First-principles data

With r²SCAN ΔSCF on HSE06 geometries, we obtain for a Zn atom (bonded to 4 O at 1.92 to 2.08 Å; 4.5 Å from the defect's centre; 1.4 Å into the amorphous SiO2 from the interface) at an O vacancy with added N (charge +5; 2.1 Å into the amorphous InGaZnO4 from the interface) in a stack of amorphous SiO2 on amorphous InGaZnO4 (remark: atoms' shifts narrowly missed their lab check; one small model of the interface; includes a wider rearrangement of the stack; an unsure alignment; atoms move off their sites; the passivant doesn't stay bonded at the defect; includes this model's interface dipole) a core-level Zn 2p binding-energy shift (relative to the mean line inside the amorphous InGaZnO4 without the defect) of 1.75 eV.
With LAK ΔSCF on r²SCAN geometries, we obtain for a Zn atom (neighbours O at 1.87, 1.89 and 1.89 Å; nearest metal Zn at 2.86 Å; 2.53 Å from the defect) at an O vacancy (charge +2; the missing O was bonded to 1 In and 3 Zn; nearest metals Zn at 2.4 Å, Zn at 2.5 Å, Zn at 2.7 Å, Zn at 3.1 Å and In at 3.1 Å) in In-Zn-O in the amorphous phase (In:Zn at. ratio 1:5) (remark: not checked against measurements; a learned potential made the glass; includes a lasting rearrangement of the glass; without the cell's charged background, about 0.2 eV higher per unit of positive charge) a core-level Zn 2p binding-energy shift (relative to its element's mean in the defect-free film) of 0.87 eV.
With LAK ΔSCF on r²SCAN geometries, we obtain for a Zn atom (neighbours O at 1.91, 1.97, 1.98 and 2.04 Å; nearest metal Zn at 2.77 Å; 3.56 Å from the defect) at interstitial H (charge +1; as a hydroxyl; nearest metals Ga at 2.5 Å, Zn at 2.6 Å, Zn at 2.7 Å, Ga at 2.8 Å and Zn at 3.0 Å) in Ga-Zn-O in the amorphous phase (Ga:Zn at. ratio 1:2) (remark: not checked against measurements; a learned potential made the glass; includes a lasting rearrangement of the glass; without the cell's charged background, about 0.2 eV higher per unit of positive charge) a core-level Zn 2p binding-energy shift (relative to its element's mean in the defect-free film) of -0.20 eV.
Calculations on a Zn atom (neighbours O at 1.90, 1.97 and 1.99 Å; H at 1.84 Å; nearest metal In at 2.97 Å; 1.84 Å from the defect) at an O vacancy holding two H (charge +2; as one H on metal and a hydroxyl; the missing O was bonded to 3 In and 1 Zn; nearest metals Zn at 1.9 Å, In at 2.1 Å, In at 2.2 Å, Ga at 3.7 Å and In at 3.8 Å) in a-InGaZnO (In:Ga:Zn = 2:1:2) with r²SCAN ΔSCF (remark: not checked against measurements; a learned potential made the glass; without the cell's charged background, about 0.2 eV higher per unit of positive charge) yield a core-level Zn 2p binding-energy shift (relative to its element's mean in the defect-free film) of 0.70 eV.
With r²SCAN ΔSCF, we obtain for a Zn atom (with a share of the trapped electrons; neighbours O at 1.91 and 1.91 Å; nearest metal Ga at 2.45 Å; 1.52 Å from the defect) at an O vacancy (charge 0; the missing O was bonded to 1 Ga and 3 Zn; nearest metals Zn at 1.5 Å, Ga at 1.6 Å, Zn at 2.0 Å, Zn at 2.7 Å and Zn at 3.5 Å) in a-InGaZnO (In:Ga:Zn = 1:3:6) (remark: not checked against measurements; a learned potential made the glass) a core-level Zn 2p binding-energy shift (relative to its element's mean in the defect-free film) of 0.20 eV.
With LAK ΔSCF on r²SCAN geometries, we obtain for a Zn atom (neighbours O at 1.92, 1.93, 2.03 and 2.06 Å; nearest metal In at 3.12 Å) in In-Zn-O in the amorphous phase (In:Zn at. ratio 1:1) (defect-free, quenched sample 7) (remark: not checked against measurements; a learned potential made the glass) a core-level Zn 2p binding-energy shift (relative to its element's mean in the defect-free film) of -0.06 eV.
Calculations on a Zn atom (with a share of the trapped electrons; neighbours O at 1.96 and 1.98 Å; nearest metal Zn at 2.35 Å; 3.87 Å from the defect) at interstitial H (charge -1; as a hydroxyl; nearest metals Zn at 2.4 Å, Zn at 2.5 Å, Zn at 2.6 Å, Zn at 2.6 Å and Zn at 2.8 Å) in Ga-Zn-O in the amorphous phase (Ga:Zn at. ratio 1:5) with HSE06 ΔSCF on r²SCAN geometries (remark: not checked against measurements; a learned potential made the glass; it may ionize in a larger cell; metals trap two of the electrons, and in HSE06 such forms are almost never as stable as charge +1; includes a lasting rearrangement of the glass; without the cell's charged background, about 0.2 eV higher per unit of positive charge) yield a core-level Zn 2p binding-energy shift (relative to its element's mean in the defect-free film) of 0.03 eV.
With HSE06 ΔSCF, we obtain for a Zn atom (bonded to 1 N at 1.93 Å and 3 O at 1.95 to 2.17 Å; bonded to the added N; 2.9 Å into the amorphous InGaZn4O7 from the interface) at an O vacancy with added N (charge 0; spin moment 1 μB; 2.2 Å into the amorphous InGaZn4O7 from the interface) in a stack of amorphous Al2O3 on an amorphous InGaZn4O7 substrate (remark: atoms' shifts narrowly missed their lab check; one small model of the interface; the mean of any spin-split line) a core-level Zn 2p binding-energy shift (relative to the mean line inside the amorphous InGaZn4O7 without the defect) of 0.16 eV.
With HSE06 ΔSCF on r²SCAN geometries, we obtain for a metal with a share of the trapped electrons at interstitial H (charge -1; with two electrons trapped on metals) in In-Zn-O in the amorphous phase (In:Zn at. ratio 2:1) (remark: not checked against measurements; a learned potential made the glass; without the cell's charged background, about 0.2 eV higher per unit of positive charge; most sites may ionize in a larger cell; some sites aren't minima in HSE06; some sites include a lasting rearrangement of the glass; most sites are probably less stable than at charge +1) a core-level Zn 2p binding-energy shift (relative to its element's mean in the defect-free film, mean over 6 sites where that is Zn) of -0.14 eV, a core-level Zn 2p binding-energy shift (relative to its element's mean in the defect-free film, lowest of 6 sites where that is Zn) of -0.62 eV and a core-level Zn 2p binding-energy shift (relative to its element's mean in the defect-free film, highest of 6 sites where that is Zn) of 0.27 eV.
Calculations on a Zn atom (with a share of the trapped electrons; neighbours O at 1.94, 2.01 and 2.20 Å; nearest metal In at 2.65 Å; 1.89 Å from the defect) at an O vacancy holding one H (charge -1; as H on metal; the missing O was bonded to 2 In, 1 Ga and 1 Zn; nearest metals In at 1.8 Å, Zn at 1.9 Å, Ga at 2.3 Å, In at 2.6 Å and Zn at 3.0 Å) in amorphous InGaZnO4 with r²SCAN ΔSCF (remark: not checked against measurements; a learned potential made the glass; it may ionize in a larger cell; metals trap two of the electrons, and in HSE06 such forms are almost never as stable as charge +1; without the cell's charged background, about 0.2 eV higher per unit of positive charge) yield a core-level Zn 2p binding-energy shift (relative to its element's mean in the defect-free film) of -0.27 eV.
Calculations on a Zn atom (neighbours O at 1.97, 2.00 and 2.08 Å; H at 1.66 Å; nearest metal Zn at 3.00 Å; 1.66 Å from the defect) at an O vacancy holding one H (charge -1; as H on metal; the missing O was bonded to 1 In, 1 Ga and 2 Zn; nearest metals Ga at 1.5 Å, Zn at 1.9 Å, In at 2.0 Å, Zn at 2.7 Å and Zn at 2.8 Å) in a-InGaZnO (In:Ga:Zn = 5:1:6) with LAK ΔSCF on r²SCAN geometries (remark: not checked against measurements; a learned potential made the glass; it may ionize in a larger cell; metals trap two of the electrons, and in HSE06 such forms are almost never as stable as charge +1; without the cell's charged background, about 0.2 eV higher per unit of positive charge) yield a core-level Zn 2p binding-energy shift (relative to its element's mean in the defect-free film) of 0.08 eV.
Calculations on a Zn atom (with a share of the trapped electrons; neighbours O at 1.97, 2.05 and 2.07 Å; nearest metal Zn at 2.50 Å; 1.58 Å from the defect) at an O vacancy with one H 2.9 Å away (charge -1; as H on metal; the missing O was bonded to 4 Zn; the metals nearest to the vacant site are Zn at 1.1 Å, Zn at 1.6 Å, Zn at 2.2 Å, Zn at 3.2 Å and Zn at 3.3 Å) in a-InGaZnO (In:Ga:Zn = 1:1:4) with LAK ΔSCF on r²SCAN geometries (remark: not checked against measurements; a learned potential made the glass; metals trap two of the electrons, and in HSE06 such forms are almost never as stable as charge +1; includes a lasting rearrangement of the glass; without the cell's charged background, about 0.2 eV higher per unit of positive charge) yield a core-level Zn 2p binding-energy shift (relative to its element's mean in the defect-free film) of 0.04 eV.
With LAK ΔSCF on r²SCAN geometries, we obtain for a Zn atom (neighbours O at 1.88, 1.93 and 2.03 Å; H at 1.66 Å; nearest metal Zn at 2.66 Å; 1.66 Å from the defect) at interstitial H (charge -1; as H on metal; nearest metals Zn at 1.7 Å, Zn at 1.8 Å, Zn at 1.9 Å, Ga at 3.5 Å and In at 3.5 Å) in a-InGaZnO (In:Ga:Zn = 2:1:3) (remark: not checked against measurements; a learned potential made the glass; usually not the lowest form at this charge; includes a lasting rearrangement of the glass; without the cell's charged background, about 0.2 eV higher per unit of positive charge) a core-level Zn 2p binding-energy shift (relative to its element's mean in the defect-free film) of -0.39 eV.
With r²SCAN ΔSCF, we obtain for the point defect Ag(Zn) in zinc-blende ZnSe (F-43m) (charge -1, atom: Zn with 4 Se at 2.40 to 2.47 Å, 4.0 Å from the defect) (remark: such values missed their lab check, which had only other elements) a core-level Zn 2p binding-energy shift (relative to the perfect crystal) of -0.41 eV, an initial-state part of the Zn 2p shift (relative to the perfect crystal) of -0.40 eV and a final-state (screening) part of the Zn 2p shift (relative to the perfect crystal) of -0.01 eV.
Calculations on a Zn atom (neighbours O at 1.92, 1.98, 2.08 and 2.11 Å; nearest metal Zn at 2.87 Å) in a-InGaZnO (In:Ga:Zn = 2:3:1) (defect-free, quenched sample 8) with HSE06 ΔSCF on r²SCAN geometries (remark: not checked against measurements; a learned potential made the glass) yield a core-level Zn 2p binding-energy shift (relative to its element's mean in the defect-free film) of 0.17 eV.
Calculations on a Zn atom (bonded to 1 H at 1.79 Å and 3 O at 1.90 to 2.04 Å; bonded to the added H; 1.7 Å into the amorphous InGaZnO4 from the interface) at an O vacancy with added 2 H (charge +2; 1.7 Å into the amorphous InGaZnO4 from the interface) in a stack of amorphous Al2O3 on an amorphous InGaZnO4 substrate with HSE06 ΔSCF (remark: atoms' shifts narrowly missed their lab check; one small model of the interface) yield a core-level Zn 2p binding-energy shift (relative to the same atom without the defect) of 0.94 eV.